DFT results

[DFT-HSE06] α-quartz O2Si, pair made of a F-on-O substitution and a F-on-O substitution, charge +1, spin 1/2, about C1 symmetry, nucleus: O with 2 Si at 1.58 to 1.64 Å, 3.38 Å from the atom with the most spin (remark: this charge is never the stable one): Np↑ − Np↓ in the atom's PAW sphere = 0.024 electrons
[RPBE on PBEsol geometries] Ir (Fm-3m), V on Ir's site at the 1/2⟨110⟩ 60° dislocation, Burgers vector 1/2⟨110⟩, line along ⟨110⟩, glide plane (111), one defect per 8.1 Å of line (remark: the same calculation in r2SCAN missed its lab check in other metals): binding energy to the dislocation (positive = attractive) = 0.18 eV
[LAK on r²SCAN geometries] amorphous Ga2O3 (a-Ga2O3), O atom (bonded to 3 Ga at 1.84 to 1.98 Å), no defects, quench #4 (remark: such values missed their lab check; a learned potential made the glass): ¹⁷O NMR quadrupolar coupling parameter C_Q = 6.25 MHz
[ωB97M-V/C-PCM//B3LYP-D4] hydrolytic cleavage in water, aided by NH3, of the silicon–fluorine bond of fluorinated SiO2 modeled as a Si(OSiH3)3–F cluster, 3 additional explicit H₂O, etchant at 1 mol L⁻¹, associative reaction path (remark: this method missed its lab check; the change with temperature is unreliable): base-10 logarithm of the per-bond Eyring rate in s⁻¹ at 80 °C and an etchant concentration of 1 mol L⁻¹ = 3.4